| compound | space group | case | method | remark | result |
|---|---|---|---|---|---|
| unimolecular gas-phase decomposition of GeH2(NH2) to GeH2 + NH2 | - | - | B2GP-PLYP-D3(BJ)//ωB97X-D3(BJ) | not checked against measurements | 0 K bond dissociation energy 2.57 eV |
| atomic H adsorbed on a free sheet of graphene | - | coverage 0.77 per nm² | r2SCAN+rVV10 | - | surface preparation energy (distortion to the adsorption geometry) 1.04 eV; adsorbate-surface interaction energy E_int at the adsorbed geometry -1.90 eV; nonlocal dispersion contribution to the adsorption energy -0.02 eV; change in zero-point energy upon adsorption 0.30 eV; highest harmonic vibrational frequency of the adsorbate 2628 cm⁻¹ |
| aqueous cleavage of the In-O bond of [In(OH)3-OSi(OH)3]⁻ (a cluster model of a silicate of In) by F⁻ | - | 3 extra explicit H2O, [etchant] = 1 M, incoming ligand coordinates to the metal first | ωB97M-V/C-PCM//B3LYP-D4 | this method missed its lab check; continuum solvation is poor at so high a charge; includes the metal's uptake of water; the metal may hold too few waters; forms with a further bridge, which can be much lower, were left out | free energy of the pre-reaction complex with respect to the isolated reactants at 25 °C 4.9 kJ mol⁻¹; relative Gibbs energy of TS1 (In-F formation, 25 °C, separated reactants taken as zero) 17.6 kJ mol⁻¹; ΔG of the first intermediate (bond unbroken, new non-aqua ligand on the metal) vs. separated reactants at 25 °C -5.7 kJ mol⁻¹; G_rel of the 2nd TS (2 H transfers, T = 25 °C, zero at isolated reactants) 23.3 kJ mol⁻¹; ΔG(separated reactants → Int2) at 25 °C, with the bond still intact and a new ligand other than water on the metal 15.0 kJ mol⁻¹; TS3 free energy vs. free reactants (In-O bond rupture, 25 °C) 20.6 kJ mol⁻¹ |
| otherwise hydrogen-terminated Si(110) surface | - | reaction SnCl4(g) → SnCl3* + Cl* (dissociative adsorption) at two bonded surface atoms (bare Si and bare Si), in-plane supercell area 1.25 nm² | rev-vdW-DF2//r2SCAN+rVV10 | not checked against measurements | reaction energy ΔE, separated reactants → product -2.99 eV |
| monoclinic HfO2 | P21/c | As replacing Hf (As_{Hf}), charge 0, spin 1/2, about C1 symmetry, nucleus: O with 1 As at 1.79 Å and 2 Hf at 2.13 to 2.18 Å, 1.79 Å from the atom with the most spin | r2SCAN on HSE06 geometries | this charge is never the stable one; in a test radical the isotropic part was over 25% off the all-electron value | isotropic part of the ¹⁷O hyperfine tensor -30.8 MHz; ¹⁷O dipolar hyperfine coupling T (A∥ = a_iso + 2T) -15.4 MHz |
| a-In–Ga–Zn–O with cation ratio In:Ga:Zn = 2:1:1 | - | O atom (bonded to 4 In; 3.47 Å from the defect) at an O vacancy holding one H (charge +1; as H on metal; the missing O was bonded to 3 In and 1 Zn; nearest metals Zn at 1.9 Å, In at 2.2 Å, In at 2.4 Å, In at 2.6 Å and In at 3.5 Å) | HSE06 on r2SCAN geometries | such values missed their lab check; a learned potential made the glass; the sign means little, as η is near 1 | C_Q(¹⁷O) 1.86 MHz |
| reaction CH2CHCH2* + O* → CH2CHCH* + OH* on the Co(0001) surface | - | - | rev-vdW-DF2 | not checked against measurements | reaction energy with each species adsorbed separately 0.31 eV |
| gas-phase ion-pair formation e⁻ + MoCp(CO)2(NO) → Mo(CO)2(NO)⁺ + Cp⁻ + e⁻ | - | - | B2GP-PLYP-D3(BJ)//ωB97X-D3(BJ) | not checked against measurements | thermochemical onset at 0 K 10.25 eV |
| B segregated at the Σ3 (111)[1-10] symmetric tilt grain boundary in fcc Rh | - | areal solute density 1/0.75 nm⁻² | r2SCAN meta-GGA | not checked against measurements; the host has moments that may be an artifact | surface binding energy of the solute relative to an interstitial site in bulk Rh, negative for binding, at the most stable site on either fracture surface -0.32 eV |
| monoclinic ZrO2 | - | F–Si defect pair (F_{O}–Si_{Zr}), charge +1, on the O site with 3 Zr at 2.05 to 2.16 Å, atom: F with 2 Zr at 2.15 to 2.24 Å, 3 O at 2.57 to 2.75 Å and 1 Si at 2.59 Å, part of the defect | HSE06 ΔSCF on r2SCAN geometries | such values missed their lab check, which had only other elements | F 1s XPS chemical shift vs. F on the O site (q = +1) -1.13 eV |
| NiSi2 | Fm-3m | diffusion of interstitial O, path: the lowest for long-range travel | r2SCAN meta-GGA | not checked against measurements | minimum eigenvalue of ΔP_ij = P_ij(saddle) − ⟨P_ij(ground state)⟩, averaged over orientations, P being the elastic dipole tensor (positive for expansion) -9.4 eV; intermediate principal value of the saddle-point elastic dipole tensor relative to the orientation-averaged ground state (positive = expansive) -3.3 eV; largest eigenvalue of ΔP_ij = P_ij(saddle) − ⟨P_ij(ground state)⟩ averaged over orientations (positive for lattice expansion) 3.5 eV |
| nitrogen-on-oxygen substitutional defect in amorphous indium-gallium-zinc oxide (In:Ga:Zn molar ratio of 3:1:1) | - | O site originally coordinated by Ga (2.00 Å) and three In (2.19, 2.32 and 2.34 Å) | HSE06 (relaxed in HSE06) | a learned potential made the glass; not checked against measurements, and a related check on crystals missed; one site in one model | (0/+) thermodynamic transition level below the conduction band edge 0.70 eV; (-/0) thermodynamic transition level below the conduction band edge 0.93 eV; (-/+) thermodynamic transition level above the valence band edge 1.67 eV; (0/+) thermodynamic transition level above the valence band edge 1.79 eV; (-/0) thermodynamic transition level above the valence band edge 1.56 eV |
| beta-Si3N4 | P63/m | Pb on Si's site, net spin 1 μB at charge -1 and 0 μB at charge -2 | HISS | one charge is never the lowest (negative U); it has rearranged away from the named sites; one vibration describes it poorly; from an extrapolated curve; such barriers missed their lab check, and real ones can be far lower | ΔE_b for hole capture, q = -2 (classical, from potential energy curves along the configuration coordinate) 2.41 eV |
| clean Ru(0001) single-crystal surface | - | ordered monolayer of the thiol C11H22S (R-SH → RS* + ½ H2, R = undec-10-enyl), molecules packed at 3.97 per nm², 1 to a cell | rev-vdW-DF2 | not checked against measurements | reaction energy per molecule relative to the uncoated surface and gas-phase molecules (negative = favorable) -2.99 eV; areal reaction energy ΔE/A (uncoated surface and gas as reference, ΔE < 0 favorable) -11.9 eV/nm²; work function Φ of the uncoated substrate 5.34 eV |
| the reaction CHCC(O)CCHCHC* → CCHCHCC(C)O* + CH* on Ir(111) | - | - | r2SCAN+rVV10//rev-vdW-DF2 | not checked against measurements | reaction energy with each species adsorbed separately -0.27 eV |
| anatase (TiO2) | - | Mn replacing Ti (Mn_{Ti}), ground-state structure at each charge state q | HSE06 hybrid DFT | the supercell may bias an open shell's anisotropy; not checked against measurements | change in defect formation energy at -1.5% volumetric strain under hydrostatic deformation, charge state 0 -74 meV; change in defect formation energy at +1.5% volumetric strain under hydrostatic deformation, charge state 0 70 meV; formation energy at -2% (001) biaxial strain relative to the unstrained crystal, q = 0 -22 meV; formation energy at +2% (001) biaxial strain relative to the unstrained crystal, q = 0 28 meV; ΔE_f (q = 0) at -1% strain under uniaxial stress along [100] -5 meV; ΔE_f (q = 0) at +1% strain under uniaxial stress along [100] 5 meV |